PbGa4Te7 [#164] / DFT-LDA / density of states N(E) averaged over approximately E_F ± 0.4 eV 0.430 states/eV per atom
α-pentatantalum trisilicide [#140] / WC / density of states N(E) averaged over approximately E_F ± 0.4 eV 0.368 states/eV per atom
Zr4RuPt3Si4 [#6], +1% uniaxial strain along [010] / revPBE / density of states N(E) averaged over approximately E_F ± 0.4 eV 0.521 states/eV per atom
Mn2AuAl [#123], on the lattice of Mn2AuZn / DFT-LDA / density of states N(E) averaged over approximately E_F ± 0.4 eV 0.707 states/eV per atom / largest on-site spin moment 3.043 μB